## NbCo2Ag (Fm-3m)
PBEsol+DMFT results
largest lasting moment of a d shell in the paramagnet: 0.217 μB
largest instantaneous moment of a d shell: 1.750 μB
mass enhancement of the quasiparticles: 1.525

## Hf5Ge3 (P63/mcm, #193), -0.5% biaxial strain in the (0001) plane
PET-OMat-S (machine-learned potential) results
energy relative to the unstrained cell: 0.950 meV/atom
mean in-plane stress, positive in tension: -1.609 GPa